DFT results

1. TiSnTe4 (I-4): LMBJ electron effective mass m* 0.57 m₀
2. LaYTl2TeS3 (Pm, #6): DFT-LDA (remark: doubtful: it includes the strain energy of another functional's geometry) formation energy referenced to the P2/m phases of LaYTl2S4 and LaYTl2Te4 23.05 meV/atom
3. BaPdSnSi2 (I4mm), +4.5% shear strain between [001] and [110]: DFT (PBEsol) N(E) within ~0.2 eV of E_F 0.351 states/eV per atom, ΔE vs. the undeformed cell 6.588 meV/atom, tangential stress 2.141 GPa
4. antiperovskite La3InO: MS-PBEl volume per atom 26.1 Å^3/atom